Computed values

otherwise H-passivated Si(110) surface, reaction C2H2(g) → C2H2* (addition to dangling bonds; one C atom bonds to each site) at two top atoms that face each other across a trough (bare Si and bare Si), 1.25 nm² cell | HSE06-D3(BJ)//r²SCAN+rVV10 (remark: r2SCAN+rVV10 missed its lab check on barriers) | activation energy from the adsorbed state 0.08 eV | transition state energy with respect to the isolated reactants -0.13 eV | reverse activation energy 2.96 eV | ΔE‡_overall, largest rise from any state to a subsequent one 0.08 eV
β-Si3N4(10-10) (NH2: 4.5 nm⁻², NH: 4.5 nm⁻²), etch step (*N)3Si(OH) + H2O(g) → (*N)2Si(OH)2 + *NH (H2O breaking the Si-N back bond, with a neighbouring group of the surface as the proton's relay), 1.32 nm² cell | HSE06-D3(BJ)//r²SCAN+rVV10 with a CCSD(T) cluster correction (remark: r2SCAN+rVV10 missed its lab check on barriers) | activation energy from the adsorbed state 3.01 eV | barrier height relative to the separated reactants 2.43 eV | reverse activation energy 2.57 eV
SiO2 (amorphous, free surface OH: 1.4 nm⁻²), etch step (*O)SiF3 + H2O(g) → *OH + SiF3(OH)(g) (H2O breaking the last Si-O back bond; once the site has reacted with 2 HF), at the Si that starts bonded to F at 1.56, F at 1.57, F at 1.58 and O at 1.59 Å, whose 1.59 Å bond breaks, 1.45 nm² cell | HSE06-D3(BJ)//r²SCAN+rVV10 with a ωB97M-V cluster correction (remark: r2SCAN+rVV10 missed its lab check on barriers; a higher saddle may lie on the way; one patch of a glass that a learned potential made; one site of one small amorphous model; the surface is metastable, as it has a lower form) | activation energy from the adsorbed state 1.15 eV | barrier height relative to the separated reactants 0.59 eV | backward barrier from the surface-bound products 0.96 eV
bare monoclinic HfO2(-111), reaction N2H4 → NHNH2* + H* (dissociative adsorption), 1.31 nm² cell | r²SCAN+rVV10 (remark: this method missed its lab check on barriers; a higher saddle may lie on the way) | activation energy from the adsorbed state 0.86 eV | ETS relative to the separated reactants -1.26 eV | reverse activation energy 0.00 eV
chlorine-passivated germanium (110) surface, reaction AsH3(g) + Cl* → AsH2* + HCl(g) (exchange with a surface group; the two bonds swap partners) at a surface Ge atom, 1.36 nm² cell | HSE06-D3(BJ)//r²SCAN+rVV10 (remark: not checked against measurements; includes the strain of a crowded layer) | activation energy from the adsorbed state 2.02 eV | transition state energy with respect to the isolated reactants 1.82 eV | backward barrier from the adsorbed products 2.28 eV | Ea,overall incl. desorption (largest energy increase from any state to a later one) 2.02 eV
Cl/Si0.5Ge0.5(100)-(2×1) at a coverage of one Cl on each dimer atom, etch step (*Ge)2SiCl2 + Cl2(g) → (*Ge)SiCl3 + *GeCl (Cl2 breaking the Si-Ge back bond; once the site has reacted with 1 Cl2), at the Si that starts bonded to Cl at 2.03, Cl at 2.09, Ge at 2.37 and Ge at 2.43 Å, whose 2.43 Å bond breaks, 1.22 nm² cell | r²SCAN+rVV10 (remark: this method missed its lab check on barriers; a lower path may exist; includes the strain of a crowded layer; one random arrangement of the alloy) | activation energy from the adsorbed state 0.51 eV | barrier height relative to the separated reactants 0.27 eV | reverse activation energy 2.59 eV | effective activation energy Ea,eff (greatest rise from any state to any later state) 0.51 eV